DFT results

moissanite-6H (SiC), started as P63mc (form 2) / EDIP (force field) / total energy with respect to the R3m structure 0.00 meV per atom